Calculated properties

r2SCAN predicts that the (001) surface of RuS2 (Pnnm) (9.0 Å film) has an EA of 4.83 eV.
PBE+D3(BJ) predicts that the (110) surface of zinc-blende ZnS (F-43m) (11.4 Å film) has a γ_surf of 0.68 J m⁻².